Computed values

When a Pt dopant on a Ga site in zincblende gallium(III) phosphide (No. 216) (in its lowest form at each charge) is calculated with DD-r2SCAN (remark: the spin is unsure; not checked against measurements), the relaxation volume ΔV$_{rel}$ of the -1 charge state, Fermi energy at the valence band edge is -3.0 Å³, the trace of the relaxation volume tensor for q = -1, E$_{F}$ at the CBM is -0.1 Å³, the min. slope of formation energy vs. (001) biaxial tensile strain across orientational variants of the defect, q = -1, E$_{F}$ = VBM is -138 meV/%, the max. slope of formation energy vs. (001) biaxial tensile strain across orientational variants of the defect, q = -1, E$_{F}$ = VBM is 98 meV/%, the strain sensitivity of the defect formation energy under [110] uniaxial tensile stress, signed minimum over orientations (q = -1, Fermi level at VBM) is -68 meV/% and the max. dE_f/dε over orientations (uniaxial stress ∥ [110], tensile ε > 0, q = -1, E$_{F}$ = E$_{VBM}$) is 48 meV/%.
When one extra Cl atom in orthorhombic titanium disilicide (No. 70) (having taken the site of one Si, which it pushed off, with a the shortest axis and c the longest) is calculated with DFT (r2SCAN), the Ω$_{rel}$ (supercell size: 192 sites) is 21.7 Å³, the d$_{min}$(defect–Ti) is 2.49 angstrom and the net atomic charge of the Cl defect atom from Bader analysis is -0.83 e.